Calculated properties

* NaGaSnO4 (Pnma): r²SCAN rigidity modulus 73 GPa, elastic modulus (E) 187 GPa
* tetragonal Sc<sub>5</sub>SiSe<sub>4</sub> (I4/m): r²SCAN rigidity modulus 52 GPa, elastic modulus (E) 129 GPa
* rhombohedral Cs<sub>8</sub>Pb<sub>7</sub>CdO<sub>12</sub> (R3): HSE06 calculated fundamental gap including spin–orbit effects 2.26 eV, calculated density 6.00 g/cc, formation energy with respect to competing phases 18 meV per atom
* MgAgAs-type LuNiSb, carriers: holes: full matrix elements in PBEsol, on HSE06's bands mobility of holes computed using the full matrix elements 1000 cm²/(V s)
* rhombohedral Pb<sub>6</sub>TeO<sub>6</sub>F<sub>6</sub> (R-3): HSE06 calculated band gap 4.00 eV
* rhombohedral MoZn<sub>3</sub>Ga<sub>3</sub> (R-3m): r²SCAN spin polarization P of the electric current (P < 0 for minority spin) 0.00 %, smallest principal value of the plasma frequency tensor 5.11 eV, plasma frequency maximized over polarization directions 5.81 eV, ρλ figure of merit 11.9 10⁻¹⁶ Ω m², (ρλ)_min (best transport axis) 10.2 10⁻¹⁶ Ω m², (ρλ)_max (worst axis) 13.1 10⁻¹⁶ Ω m²
* Zn2GeCl6 (Pna21): HSE06 calculated smallest valence-to-conduction band separation at the same k-point 5.23 eV, calculated density 2.28 g/cc, formation energy with respect to competing phases 43 meV per atom
* CaTi2O5 (Pmmn): r2SCANh cell volume per atom 12.8 Å³ per atom
* hexagonal Si<sub>5</sub>C<sub>2</sub>N<sub>4</sub> (P6<sub>3</sub>cm), (11-21) surface plane: r²SCAN (remark: may be polar) surface energy 3.28 J/m2
* orthorhombic SiB<sub>4</sub>O<sub>8</sub> (Pmn2<sub>1</sub>): r²SCAN calculated density 2.73 g/cc, cohesive energy per atom 6.59 eV per atom
* cubic Tl<sub>3</sub>VO<sub>4</sub> (I-43m), (110) surface plane: r²SCAN (remark: perhaps lowered by a distortion) surface energy 0.49 J/m2
* SrLaYSe4 (I212121): Meep, on r2SCAN with the gap of HSE06 wire grid polarizer contrast ratio at 248 nm 44.9 dB, wire-grid transmittance T at λ = 248 nm 40 %
* orthorhombic TbNiAl<sub>2</sub> (Cmcm): PBEsol calculated density 6.47 g/cc, DOS at the Fermi level 0.48 per eV per atom
* rhombohedral NiGa<sub>12</sub>O<sub>19</sub> (R-3), temperature: 300: Boltzmann equation in PBEsol (remark: without scattering by spins) isotropic average of κ<sub>ph</sub> at T = 300 K from the Peierls-Boltzmann equation at the PBEsol level 6.76 W/(m K), lattice thermal conductivity along the least conductive direction at 300 K (BTE, PBEsol) 6.43 W/(m K), lattice thermal conductivity anisotropy κ<sub>max</sub>/κ<sub>min</sub> at 300 K (PBEsol, BTE) 1.16
* hexagonal Re<sub>2</sub>B (P6<sub>3</sub>/mmc): optB86b-vdW formation enthalpy -0.21 eV per atom
* MgAl2GeN4 (I-42m), (102) surface: r²SCAN ionization potential 5.13 eV